Simulation summary

| crystal | case | method | remark | result |
|---|---|---|---|---|
| Ti-O bond scission in TiF3-OSi(OH)3 (Ti silicate cluster model) by H2O2 in water without O-O bond cleavage | pathway other than the lowest located, new ligand first coordinates at the metal center, 3 additional waters treated explicitly, 1 molar etchant | ωB97M-V/SMD//B3LYP-D4 | this method missed its lab check; the metal has fewer neighbors than in many solids, so may react far more easily than its film; the metal may hold too few waters; ωB97M-V's barriers on metals are below measured ones; forms with a further bridge, which can be much lower, were left out | maximum Gibbs energy rise from the reactants or any minimum to a later transition state at 25 °C 33.8 kJ mol⁻¹ |
| reaction of Mo(CH3O)2Cl3 with CH3OH to form Mo(CH3O)3Cl2 and HCl in the gas phase | - | ωB97X-D3(BJ) | - | doublet TS entropy relative to isolated reactants (T = 298 K, p = 1 bar) -175.6 J/(mol K); ZPE(TS) − ΣZPE(isolated reactants) for the doublet path -4.4 kJ mol⁻¹ |